DFT results

We ran r²SCAN ΔSCF on r²SCAN+rVV10 geometries on a C atom (in C3H9Si; bonded to 3 H and Si; C-Si 1.86 Å; one of 2 alike) of reacted SiMe3Cl (split into C3H9Si (on O) and Cl (on Hf)) on fluorinated monoclinic HfO2(001) surface with 7.6 bridging F atoms per nm² (adsorbed at a surface density of 0.95 × 10¹⁴ per cm²) (remark: not checked against measurements; one of several forms of this termination; the surface is metastable, as it has a lower form; other products may be lower) and found that its C 1s binding energy shift relative to C bonded to 3 H and one Si in gas-phase SiMe3Cl is -0.84 eV, its initial-state part of the C 1s shift (relative to C bonded to 3 H and Si in gaseous SiMe3Cl) is 0.16 eV and its final-state (screening) part of the C 1s shift (relative to C bonded to 3 H and Si in gaseous SiMe3Cl) is -1.00 eV.
When Nb3Te4 (space group P63/m) (r2SCAN structure) is calculated with HSE06 + Boltzmann transport with a constant mean free path (remark: the same calculation in r2SCAN missed its lab check; without dispersion, so weakly bound layers or chains may lie too far apart; a component's sign depends on the scattering that is assumed; so anisotropic that a polycrystal's value can lie far from the mean; numerically unsure, as it hardly conducts in one direction), the normal Hall coefficient at 295 K (low field along a, negative for n-type conduction) is 9.74 ×10⁻¹⁰ m³/C, the RH (ordinary, B → 0, B ∥ c, T = 295 K, negative if electron-like) is -233 ×10⁻¹⁰ m³/C and the ordinary Hall effect (OHE) coefficient averaged over orientations at 295 K (weak field, negative for electrons) is -71.2 ×10⁻¹⁰ m³/C.